Relaxed structures from a DFT study of an O vacancy near the interface of GeO2 on Ge(110)

They can include metastable forms and reference structures, such as a clean host or a free molecule. Learned potentials proposed many of the starting structures, and made any amorphous part.

A periodic cell (Ge127H4O70), relaxed in r2SCAN:
201
Lattice="11.3532 0 0 0 12.0419 0 -0.2367 0.3268 27.2834" pbc="T T T"
Ge 2.783 2.099 0.655
Ge 8.47 6.129 0.742
Ge 1.326 0.133 0.803
Ge 2.619 6.162 0.779
Ge 2.661 10.073 0.767
Ge 8.391 10.129 0.792
Ge 7.067 0.127 0.91
Ge 8.652 1.946 0.938
Ge 7.256 3.986 0.895
Ge 1.328 4.063 0.895
Ge 1.186 8.137 1.021
Ge 7.053 8.114 1.028
Ge 4.233 2.126 2.705
Ge 4.226 6.112 2.736
Ge 5.572 0.081 2.833
Ge 5.704 4.103 2.836
Ge 9.865 6.114 2.825
Ge 4.147 10.113 2.803
Ge 9.804 10.155 2.837
Ge -0.01 0.056 2.894
Ge -0.024 4.128 2.942
Ge 9.981 2.09 2.957
Ge 5.618 8.13 2.986
Ge 11.217 8.152 3.032
Ge 6.996 0.105 4.847
Ge 2.797 2.119 4.769
Ge 2.818 6.121 4.812
Ge 1.391 0.087 4.897
Ge 8.445 2.104 4.887
Ge 1.39 4.13 4.916
Ge 7.023 4.116 4.907
Ge 8.441 6.12 4.86
Ge 1.368 8.119 4.946
Ge 2.79 10.122 4.864
Ge 8.431 10.16 4.875
Ge 7.027 8.134 4.979
Ge 4.175 2.12 6.833
Ge 5.6 0.12 6.857
Ge 11.286 0.118 6.901
Ge 9.861 2.122 6.906
Ge 5.606 4.123 6.917
Ge 11.284 4.133 6.901
Ge 4.198 6.137 6.869
Ge 9.85 6.131 6.889
Ge 11.279 8.132 6.929
Ge 4.194 10.141 6.88
Ge 9.863 10.147 6.879
Ge 5.618 8.141 6.985
Ge 7.037 0.122 8.842
Ge 1.321 0.124 8.933
Ge 2.742 2.131 8.854
Ge 8.447 2.134 8.929
Ge 1.333 4.144 8.912
Ge 7.016 4.131 8.944
Ge 2.761 6.146 8.878
Ge 8.441 6.141 8.929
Ge 1.33 8.138 8.934
Ge 2.743 10.156 8.873
Ge 8.452 10.15 8.905
Ge 7.016 8.148 9.008
Ge 5.592 0.13 10.803
Ge 4.158 2.122 10.863
Ge 5.564 4.141 10.944
Ge -0.078 4.154 10.931
Ge 4.157 6.141 10.91
Ge 9.863 10.146 10.921
Ge 4.159 10.183 10.866
Ge -0.096 0.138 10.971
Ge 9.853 2.161 10.963
Ge 9.827 6.151 10.969
Ge -0.066 8.15 10.963
Ge 5.566 8.164 11.03
Ge 7.088 12.18 12.717
Ge 2.761 2.09 12.896
Ge 1.327 4.088 12.938
Ge 2.739 6.124 12.92
Ge 1.431 8.197 12.928
Ge 8.442 10.137 12.914
Ge 2.784 10.245 12.885
Ge 1.23 0.156 13.049
Ge 8.388 2.183 12.96
Ge 6.909 4.151 13.013
Ge 8.347 6.164 12.976
Ge 6.949 8.191 13.102
Ge 5.836 0.199 14.743
Ge 9.95 6.213 14.83
Ge 4.284 10.355 14.838
Ge 4.208 2.033 14.902
Ge 11.149 4.102 14.885
Ge -0.037 8.214 14.872
Ge 4.111 6.214 14.966
Ge 9.764 10.098 14.968
Ge 5.482 4.164 15.085
Ge 11.009 12.176 15.101
Ge 9.537 2.224 15.169
Ge 5.457 8.226 15.177
O 7.19 12.097 15.92
O 3.029 10.67 16.053
O 2.999 1.61 16.161
H 8.843 9.84 16.156
O 0.88 4.179 16.311
O 2.989 6.244 16.343
O 9.103 6.427 16.398
O 0.721 8.082 16.491
O 0.688 11.89 16.521
O 8.236 2.581 16.579
H 6.337 11.016 16.821
Ge 2.405 12.122 16.781
O 6.034 8.005 16.876
Ge 6.898 3.825 17.105
Ge 2.029 7.311 17.326
O 5.64 10.736 17.459
Ge 7.577 0.821 17.624
O -0.143 1.992 17.711
O 9.261 12.123 17.686
Ge 0.337 3.645 17.882
Ge 9.187 5.808 18.024
O 2.938 8.589 18.086
O 7.619 5.021 18.169
Ge 6.037 9.204 18.18
O 5.756 3.1 18.299
O 10.338 4.584 18.43
O 2.772 12.164 18.478
O 1.441 6.316 18.637
Ge 10.441 0.801 18.741
O 7.676 9.216 18.803
O 1.663 3.582 18.997
O 9.473 7.073 19.199
O 4.051 5.175 19.25
Ge 2.323 5.094 19.548
O 0.118 11.635 19.472
O 5.063 9.134 19.624
Ge 5.064 3.82 19.746
Ge 3.347 8.896 19.761
Ge 1.819 11.716 19.87
O 9.709 1.783 19.996
Ge 8.249 8.053 19.967
O 6.925 6.978 20.338
O 2.373 10.164 20.45
O 3.908 2.883 20.661
O 6.298 4.261 20.899
O 3.215 7.583 20.893
O 2.009 0.859 21.126
O 1.829 5.252 21.215
O 7.552 0.677 21.306
O 8.784 8.868 21.422
Ge 9.046 1.542 21.578
Ge 6.708 5.799 21.589
O 4.705 0.393 21.712
Ge 3.454 1.602 21.75
Ge 2.097 6.796 21.97
O 8.738 3.117 22.191
O 0.61 7.697 22.169
O 6.333 10.336 22.192
Ge 6.292 12.085 22.33
O 10.21 0.806 22.644
O 8.101 5.671 22.649
O 5.382 6.422 22.56
Ge 7.765 9.477 22.727
O 0.081 10.385 22.932
O 2.942 2.026 23.37
Ge 8.656 4.236 23.497
O 2.771 6.406 23.537
Ge 0.283 8.769 23.509
O 8.626 10.7 23.6
Ge 10.204 11.423 23.623
O 7.26 8.222 23.805
O 6.475 0.713 23.941
Ge 5.779 7.322 24
O 10.22 4.585 24.193
O 4.615 3.921 24.358
O 10.169 8.275 24.369
O 4.481 8.386 24.536
Ge 3.106 3.112 24.726
O 7.487 3.749 24.711
O 1.596 8.651 24.688
O 1.788 4.272 24.843
H 4.025 12.276 24.92
Ge 2.078 6.975 25.025
O 0.145 2.179 25.094
Ge 0.092 3.936 25.263
Ge 5.987 4.467 25.277
O 6.153 6.2 25.274
O 10.548 11.653 25.311
Ge 5.483 12.174 25.284
O 0.471 6.322 25.509
O 6.002 10.506 25.584
Ge 10.46 7.411 25.869
Ge 4.771 9.332 25.994
Ge 10.86 1.047 26.284
O 3.228 2.273 26.269
O 9.085 6.516 26.432
O 3.112 6.719 26.404
O 3.38 10.244 26.537
O 5.904 0.978 26.75
O 9.318 1.777 26.755
H 9.043 10.427 26.838
O 5.737 4.071 26.949
O 11.112 4.198 26.977
O 10.945 8.532 27.121
O 5.399 8.286 27.221

A periodic cell (Ge127H4O70, charge -2), relaxed in r2SCAN:
201
Lattice="11.3532 0 0 0 12.0419 0 -0.2367 0.3268 27.2834" pbc="T T T"
Ge 2.795 2.102 0.673
Ge 8.481 6.131 0.739
Ge 1.345 0.13 0.832
Ge 2.649 6.16 0.759
Ge 2.68 10.075 0.78
Ge 8.413 10.124 0.789
Ge 7.096 0.131 0.892
Ge 8.661 1.966 0.927
Ge 7.252 3.997 0.897
Ge 1.344 4.071 0.88
Ge 1.216 8.13 1.03
Ge 7.065 8.117 1.025
Ge 4.261 2.116 2.703
Ge 4.252 6.102 2.722
Ge 5.604 0.07 2.817
Ge 5.729 4.096 2.847
Ge 9.89 6.107 2.813
Ge 4.178 10.103 2.797
Ge 9.834 10.143 2.828
Ge 0.008 0.051 2.903
Ge 10.004 2.092 2.933
Ge 0.008 4.125 2.93
Ge 5.646 8.117 2.984
Ge 11.25 8.141 3.035
Ge 7.033 0.089 4.833
Ge 2.838 2.102 4.763
Ge 2.86 6.105 4.801
Ge 1.431 0.072 4.888
Ge 8.482 2.088 4.859
Ge 1.433 4.114 4.899
Ge 7.06 4.098 4.909
Ge 8.481 6.101 4.852
Ge 1.409 8.1 4.939
Ge 2.828 10.104 4.855
Ge 8.47 10.141 4.865
Ge 7.068 8.115 4.968
Ge 4.221 2.095 6.823
Ge -0.014 0.097 6.884
Ge 5.647 0.092 6.852
Ge 9.909 2.099 6.861
Ge -0.014 4.105 6.886
Ge 5.654 4.097 6.923
Ge 4.247 6.112 6.857
Ge 9.906 6.101 6.871
Ge -0.021 8.105 6.921
Ge 4.242 10.112 6.863
Ge 9.918 10.125 6.86
Ge 5.669 8.113 6.974
Ge 2.799 2.099 8.845
Ge 7.094 12.136 8.833
Ge 8.513 2.099 8.873
Ge 1.387 4.115 8.903
Ge 7.08 4.093 8.942
Ge 2.825 6.107 8.873
Ge 8.506 6.1 8.907
Ge 1.389 8.101 8.921
Ge 2.804 10.12 8.857
Ge 8.512 10.124 8.881
Ge 1.379 12.128 8.908
Ge 7.096 8.11 8.978
Ge 4.243 2.084 10.836
Ge 4.259 10.12 10.825
Ge 5.671 12.129 10.817
Ge 9.9 2.121 10.895
Ge -0.019 4.107 10.921
Ge 4.253 6.095 10.891
Ge -0.019 8.109 10.933
Ge 9.916 10.113 10.897
Ge -0.031 12.146 10.935
Ge 5.661 4.087 10.97
Ge 9.879 6.102 10.954
Ge 5.658 8.111 10.991
Ge 7.183 12.181 12.735
Ge 2.819 2.064 12.829
Ge 2.896 10.156 12.832
Ge 1.396 4.069 12.927
Ge 2.807 6.078 12.875
Ge 1.485 8.143 12.885
Ge 8.481 10.103 12.888
Ge 1.387 12.102 12.945
Ge 8.589 2.121 12.961
Ge 8.397 6.114 12.966
Ge 7.018 4.057 13.053
Ge 7.003 8.143 13.086
Ge 5.888 0.205 14.759
Ge 4.247 2.019 14.838
Ge 11.162 3.881 14.811
Ge 10.014 6.053 14.804
Ge -0.042 8.12 14.791
Ge 4.354 10.334 14.828
Ge 4.141 6.142 14.943
Ge 9.905 10.107 14.86
Ge 11.163 12.189 14.873
Ge 5.544 4.114 15.147
Ge 5.465 8.168 15.149
Ge 9.581 2.019 15.229
O 3.01 10.671 15.943
O 3.045 1.602 16.108
H 9.001 9.986 16.087
O 7.037 12.157 16.106
O 0.784 4.15 16.322
O 3.004 6.199 16.328
O 9.098 6.291 16.341
O 0.793 8.139 16.377
O 0.706 11.922 16.41
Ge 2.408 12.12 16.702
O 6.033 7.907 16.852
H 6.207 11.093 16.865
Ge 2.021 7.3 17.251
O 5.463 10.587 17.308
O 7.832 2.535 17.412
Ge 6.671 3.821 17.369
O -0.154 1.928 17.765
Ge 0.199 3.615 17.871
Ge 7.315 0.812 17.96
Ge 9.054 5.763 17.999
O 9.05 12.144 17.985
O 2.939 8.553 18.052
Ge 5.992 9.149 18.111
O 7.404 5.202 18.218
O 5.351 3.244 18.442
O 2.747 12.18 18.415
O 10.182 4.523 18.454
O 1.291 6.385 18.554
Ge 10.359 0.816 18.818
O 7.625 9.225 18.753
O 1.512 3.644 19.026
O 9.402 7.064 19.146
O 3.827 5.352 19.445
O 0.091 11.628 19.468
Ge 2.084 5.187 19.559
O 5.052 9.071 19.59
Ge 3.33 8.896 19.719
Ge 1.796 11.735 19.802
Ge 4.812 3.977 19.91
Ge 8.218 8.081 19.921
O 9.888 1.856 20.169
O 6.895 7.063 20.429
O 2.383 10.195 20.388
O 3.695 3.097 20.923
O 6.183 4.334 20.935
O 3.141 7.66 20.933
O 2.001 0.838 21.108
O 1.52 5.405 21.199
O 7.633 0.625 21.305
O 8.758 8.941 21.364
O 4.754 0.55 21.603
Ge 9.051 1.59 21.644
Ge 6.675 5.843 21.625
Ge 3.391 1.624 21.784
Ge 1.979 6.894 21.96
O 8.534 3.121 22.237
O 0.532 7.844 22.2
O 6.277 10.386 22.182
Ge 6.289 12.14 22.279
O 5.334 6.441 22.595
O 8.063 5.692 22.699
Ge 7.726 9.52 22.668
O 10.127 0.946 22.859
O 0.062 10.502 23.005
O 2.938 1.922 23.455
Ge 8.605 4.247 23.537
O 2.689 6.458 23.503
Ge 0.256 8.88 23.566
O 8.585 10.718 23.585
Ge 10.137 11.48 23.695
O 7.232 8.258 23.754
O 6.458 0.754 23.902
Ge 5.754 7.366 24.001
O 10.212 4.504 24.175
O 4.59 3.931 24.372
O 10.148 8.369 24.426
O 4.462 8.434 24.54
Ge 3.092 3.092 24.741
O 1.584 8.718 24.725
O 7.469 3.806 24.799
O 1.774 4.256 24.814
H 4.039 12.284 24.932
Ge 2.053 7.026 25.012
O 0.214 2.135 25.149
Ge 0.091 3.891 25.255
Ge 5.941 4.513 25.302
O 6.119 6.246 25.284
Ge 5.506 12.199 25.263
O 10.47 11.638 25.395
O 0.452 6.36 25.473
O 6.022 10.532 25.575
Ge 10.454 7.44 25.882
Ge 4.781 9.372 25.996
Ge 10.863 1.034 26.335
O 3.251 2.283 26.294
O 9.08 6.529 26.417
O 3.107 6.729 26.368
O 3.397 10.289 26.543
O 5.965 1.006 26.716
O 9.342 1.843 26.737
H 9.048 10.405 26.824
O 5.694 4.128 26.979
O -0.227 4.224 26.958
O 5.406 8.316 27.215
O 10.947 8.526 27.159

A periodic cell (Ge127H4O70), relaxed in HSE06:
201
Lattice="11.3532 0 0 0 12.0419 0 -0.2367 0.3268 27.2834" pbc="T T T"
Ge 2.772 2.104 0.69
Ge 1.326 0.132 0.833
Ge 8.476 6.132 0.753
Ge 2.625 6.166 0.776
Ge 2.661 10.079 0.804
Ge 8.406 10.12 0.807
Ge 7.09 0.126 0.917
Ge 7.254 3.993 0.9
Ge 1.326 4.074 0.885
Ge 8.653 1.961 0.964
Ge 1.197 8.137 1.047
Ge 7.059 8.113 1.043
Ge 4.253 2.119 2.708
Ge 4.241 6.103 2.729
Ge 5.591 0.071 2.831
Ge 5.718 4.099 2.843
Ge 9.88 6.106 2.827
Ge 4.17 10.104 2.811
Ge 9.824 10.142 2.843
Ge -0.002 0.047 2.908
Ge -0.005 4.127 2.939
Ge 10.003 2.089 2.96
Ge 5.632 8.117 2.996
Ge 11.233 8.141 3.051
Ge 7.026 0.089 4.837
Ge 2.83 2.102 4.763
Ge 2.852 6.103 4.806
Ge 1.428 0.07 4.883
Ge 8.47 2.09 4.87
Ge 1.428 4.113 4.902
Ge 7.05 4.1 4.907
Ge 8.468 6.101 4.856
Ge 1.405 8.098 4.944
Ge 2.82 10.102 4.863
Ge 8.456 10.14 4.872
Ge 7.058 8.114 4.975
Ge 5.637 0.094 6.845
Ge 4.216 2.098 6.818
Ge -0.022 0.09 6.87
Ge 9.91 2.096 6.856
Ge -0.019 4.105 6.885
Ge 5.647 4.097 6.92
Ge 4.244 6.11 6.856
Ge 9.903 6.099 6.865
Ge -0.029 8.101 6.92
Ge 4.24 10.11 6.864
Ge 9.911 10.118 6.857
Ge 5.66 8.111 6.977
Ge 2.795 2.1 8.834
Ge 2.796 10.111 8.849
Ge 7.093 12.131 8.814
Ge 8.505 2.101 8.856
Ge 1.39 4.118 8.896
Ge 7.079 4.098 8.937
Ge 2.827 6.107 8.869
Ge 8.506 6.101 8.897
Ge 1.388 8.094 8.913
Ge 8.502 10.114 8.872
Ge 1.383 12.127 8.88
Ge 7.09 8.1 8.976
Ge 4.24 2.092 10.823
Ge 9.934 2.131 10.841
Ge 4.266 10.094 10.803
Ge 5.647 12.119 10.772
Ge -0.015 4.135 10.914
Ge 4.242 6.09 10.896
Ge 9.874 6.116 10.943
Ge -0.006 8.105 10.931
Ge 9.921 10.097 10.875
Ge -0.035 12.129 10.889
Ge 5.657 4.09 10.961
Ge 5.666 8.097 10.995
Ge 7.17 12.124 12.665
Ge 2.826 2.085 12.821
Ge 8.489 2.118 12.799
Ge 2.929 10.131 12.821
Ge 1.47 12.085 12.825
Ge 1.395 4.08 12.928
Ge 2.837 6.092 12.91
Ge 8.387 6.123 12.945
Ge 1.483 8.13 12.898
Ge 8.505 10.077 12.87
Ge 6.991 4.088 13.061
Ge 6.988 8.151 13.108
Ge 5.851 0.252 14.649
Ge 9.928 1.895 14.74
Ge 4.239 2.071 14.823
Ge 9.923 6.077 14.836
Ge -0.015 8.061 14.829
Ge 9.925 10.038 14.85
Ge 4.347 10.372 14.829
Ge 0.007 11.986 14.762
Ge 11.198 3.997 14.856
Ge 4.166 6.203 14.995
Ge 5.53 4.143 15.159
Ge 5.503 8.258 15.212
O 7.043 0.319 16
H 9.063 10.069 16.114
O 3.119 10.708 16.055
O 3.143 1.629 16.156
O 2.981 6.183 16.318
O 8.981 6.288 16.334
O 0.756 4.127 16.38
O 0.791 8.085 16.411
O 0.791 12.02 16.353
Ge 8.447 1.259 16.543
Ge 2.481 12.169 16.75
O 6.106 8.238 16.893
H 6.322 11.479 17.181
Ge 2.015 7.247 17.298
O 7.923 2.704 17.366
Ge 6.601 3.838 17.396
O 5.599 10.979 17.611
O 11.012 1.985 17.722
O 9.053 12.21 17.804
Ge 0.11 3.642 17.926
Ge 8.957 5.81 18.011
O 2.946 8.489 18.066
O 7.315 5.229 18.21
Ge 6.042 9.422 18.21
O 10.104 4.584 18.43
O 5.428 3.133 18.513
O 2.69 12.249 18.466
O 1.289 6.296 18.561
Ge 10.323 0.811 18.816
O 7.644 9.357 18.898
O 1.376 3.602 19.11
O 9.329 7.126 19.103
O 3.788 5.2 19.4
O 0.051 11.62 19.393
Ge 2.058 5.118 19.606
O 5.011 9.182 19.596
Ge 3.315 8.886 19.723
Ge 1.744 11.715 19.824
Ge 4.803 3.884 19.948
Ge 8.186 8.11 19.977
O 9.764 1.768 20.144
O 2.29 10.148 20.332
O 6.874 7.051 20.404
O 3.69 2.974 20.917
O 3.136 7.62 20.896
O 6.13 4.345 20.971
O 1.93 0.785 21.146
O 1.543 5.393 21.239
O 7.5 0.691 21.33
O 8.745 8.879 21.448
Ge 6.637 5.861 21.627
O 4.652 0.426 21.686
Ge 8.961 1.577 21.656
Ge 3.333 1.547 21.831
Ge 1.992 6.896 21.978
O 8.61 3.168 22.184
O 0.564 7.867 22.196
O 6.294 10.349 22.198
Ge 6.223 12.092 22.32
O 5.327 6.493 22.598
O 8.034 5.7 22.677
Ge 7.723 9.494 22.74
O 10.06 0.91 22.822
O 0.039 10.502 23.025
O 2.892 1.904 23.482
Ge 8.599 4.265 23.508
O 2.683 6.473 23.523
Ge 0.254 8.881 23.57
O 8.571 10.714 23.618
Ge 10.118 11.479 23.71
O 7.216 8.254 23.832
O 6.396 0.712 23.929
Ge 5.743 7.356 24.04
O 10.181 4.529 24.194
O 4.566 3.896 24.389
O 10.158 8.356 24.429
O 4.457 8.419 24.583
O 7.441 3.78 24.724
O 1.575 8.719 24.726
Ge 3.062 3.083 24.755
O 1.749 4.245 24.806
Ge 2.044 7.038 25.029
H 3.999 12.276 25.01
O 0.163 2.149 25.146
Ge 0.069 3.902 25.251
Ge 5.935 4.471 25.289
O 6.093 6.201 25.284
Ge 5.471 12.186 25.314
O 10.444 11.662 25.401
O 0.45 6.373 25.488
O 5.988 10.526 25.625
Ge 10.455 7.447 25.893
Ge 4.763 9.356 26.033
Ge 10.845 1.048 26.338
O 3.214 2.299 26.316
O 3.077 6.738 26.396
O 9.087 6.549 26.454
O 3.379 10.26 26.584
O 5.956 0.991 26.753
O 9.342 1.844 26.794
H 9.059 10.41 26.856
O 5.731 4.088 26.967
O -0.222 4.228 26.955
O 5.405 8.306 27.243
O 10.955 8.534 27.161

A periodic cell (Ge127H4O70, charge -1, net moment 1 μB), relaxed in HSE06:
201
Lattice="11.3532 0 0 0 12.0419 0 -0.2367 0.3268 27.2834" pbc="T T T"
Ge 2.782 2.101 0.679
Ge 1.33 0.128 0.822
Ge 8.49 6.138 0.769
Ge 2.635 6.163 0.78
Ge 2.678 10.077 0.795
Ge 8.409 10.123 0.814
Ge 7.089 0.127 0.922
Ge 7.266 3.999 0.904
Ge 1.335 4.07 0.895
Ge 8.657 1.96 0.969
Ge 7.064 8.114 1.05
Ge 1.21 8.139 1.052
Ge 4.248 2.12 2.711
Ge 4.24 6.104 2.737
Ge 5.592 0.075 2.84
Ge 5.718 4.1 2.842
Ge 9.886 6.11 2.841
Ge 4.168 10.11 2.816
Ge 0.004 0.05 2.909
Ge -0.003 4.126 2.947
Ge 9.824 10.146 2.851
Ge 10 2.088 2.97
Ge 5.63 8.122 2.999
Ge 11.239 8.146 3.055
Ge 2.824 2.106 4.771
Ge 2.846 6.107 4.813
Ge 1.419 0.075 4.898
Ge 7.02 0.093 4.851
Ge 8.466 2.093 4.886
Ge 1.42 4.117 4.914
Ge 7.042 4.102 4.911
Ge 8.462 6.105 4.866
Ge 2.814 10.109 4.869
Ge 8.453 10.145 4.882
Ge 1.399 8.104 4.955
Ge 7.051 8.12 4.983
Ge 4.203 2.101 6.83
Ge -0.034 0.099 6.892
Ge 5.628 0.099 6.86
Ge 9.893 2.102 6.886
Ge -0.034 4.11 6.896
Ge 5.635 4.102 6.926
Ge 4.229 6.116 6.866
Ge 9.886 6.106 6.881
Ge -0.041 8.109 6.93
Ge 4.225 10.118 6.876
Ge 9.899 10.126 6.874
Ge 5.648 8.118 6.985
Ge 2.778 2.104 8.848
Ge 7.074 12.139 8.836
Ge 8.487 2.106 8.896
Ge 1.368 4.119 8.907
Ge 7.055 4.101 8.948
Ge 2.804 6.114 8.877
Ge 8.482 6.106 8.914
Ge 1.368 8.106 8.928
Ge 2.779 10.125 8.863
Ge 8.488 10.126 8.89
Ge 1.358 12.136 8.916
Ge 7.069 8.114 8.989
Ge 4.214 2.09 10.841
Ge 4.229 10.129 10.83
Ge 5.641 12.135 10.805
Ge 9.889 2.129 10.914
Ge -0.041 4.12 10.922
Ge 4.222 6.104 10.896
Ge -0.041 8.115 10.939
Ge 9.893 10.114 10.903
Ge -0.059 12.145 10.94
Ge 5.628 4.097 10.968
Ge 9.857 6.112 10.956
Ge 5.631 8.12 11.001
Ge 7.14 12.16 12.722
Ge 2.873 10.164 12.843
Ge 2.811 2.062 12.852
Ge 8.484 2.138 12.93
Ge 1.392 4.068 12.911
Ge 2.782 6.098 12.882
Ge 1.458 8.156 12.89
Ge 8.466 10.103 12.894
Ge 1.362 12.113 12.943
Ge 8.368 6.119 12.957
Ge 6.957 4.09 13.062
Ge 6.98 8.151 13.09
Ge 5.869 0.202 14.745
Ge 11.2 3.997 14.83
Ge 9.968 6.1 14.802
Ge -0.045 8.127 14.812
Ge 4.333 10.342 14.828
Ge 4.24 2.029 14.857
Ge 4.112 6.176 14.945
Ge 9.846 10.07 14.899
Ge 11.18 12.088 14.915
Ge 9.736 2.034 15.044
Ge 5.496 4.149 15.143
Ge 5.459 8.188 15.144
O 3.024 10.675 15.972
O 7.081 12.109 16.026
O 3.053 1.592 16.122
H 8.96 9.945 16.135
O 0.814 4.177 16.329
O 2.993 6.243 16.326
O 9.086 6.31 16.342
O 0.75 8.092 16.406
O 0.729 11.914 16.434
Ge 2.431 12.119 16.734
O 6.039 7.958 16.833
H 6.234 11.087 16.859
O 7.882 2.549 17.022
Ge 6.71 3.817 17.288
Ge 2.003 7.299 17.283
O 5.5 10.634 17.351
O -0.138 1.959 17.72
Ge 7.436 0.85 17.785
O 9.157 12.166 17.776
Ge 0.233 3.631 17.878
Ge 9.074 5.769 17.993
O 2.887 8.57 18.073
Ge 6.001 9.171 18.116
O 7.452 5.144 18.184
O 5.497 3.182 18.439
O 10.206 4.532 18.415
O 2.757 12.181 18.437
O 1.335 6.345 18.579
Ge 10.4 0.799 18.739
O 7.63 9.22 18.752
O 1.524 3.633 19.038
O 9.411 7.072 19.122
O 3.877 5.264 19.395
O 0.116 11.637 19.435
Ge 2.143 5.155 19.576
O 5.041 9.052 19.568
Ge 3.325 8.89 19.728
Ge 1.809 11.731 19.823
Ge 4.882 3.914 19.881
Ge 8.227 8.073 19.91
O 9.803 1.791 20.059
O 6.921 7.022 20.374
O 2.397 10.195 20.398
O 3.761 3.014 20.861
O 6.198 4.326 20.947
O 3.131 7.629 20.906
O 2.002 0.835 21.118
O 1.597 5.371 21.216
O 7.573 0.724 21.335
O 8.755 8.917 21.352
Ge 9.06 1.593 21.593
Ge 6.683 5.846 21.605
O 4.723 0.495 21.684
Ge 3.396 1.607 21.798
Ge 2.002 6.874 21.976
O 8.726 3.178 22.163
O 0.561 7.824 22.216
O 6.32 10.393 22.156
Ge 6.286 12.136 22.312
O 5.365 6.477 22.573
O 8.073 5.7 22.666
Ge 7.748 9.516 22.658
O 10.155 0.897 22.751
O 0.092 10.485 23.028
O 2.936 1.958 23.449
Ge 8.641 4.263 23.488
O 2.699 6.457 23.523
O 8.618 10.715 23.545
Ge 0.277 8.864 23.576
O 7.246 8.271 23.749
Ge 10.162 11.482 23.664
O 6.454 0.712 23.941
Ge 5.786 7.363 24
O 10.202 4.552 24.212
O 4.587 3.938 24.391
O 10.177 8.355 24.437
O 4.496 8.411 24.565
Ge 3.092 3.106 24.749
O 7.461 3.767 24.68
O 1.6 8.7 24.729
O 1.768 4.255 24.824
Ge 2.061 7.017 25.031
H 4.032 12.277 24.973
O 0.166 2.158 25.141
O 6.164 6.219 25.249
Ge 0.086 3.91 25.261
Ge 5.978 4.492 25.268
Ge 5.5 12.179 25.301
O 10.438 11.677 25.365
O 0.464 6.369 25.506
O 6.011 10.518 25.615
Ge 10.47 7.448 25.903
Ge 4.786 9.346 26.021
Ge 10.846 1.047 26.324
O 3.231 2.304 26.304
O 3.096 6.728 26.4
O 9.101 6.556 26.468
O 3.401 10.249 26.576
O 5.95 0.979 26.755
O 9.347 1.839 26.797
O 5.768 4.107 26.944
H 9.057 10.414 26.857
O -0.214 4.225 26.965
O 5.424 8.296 27.231
O 10.97 8.543 27.162
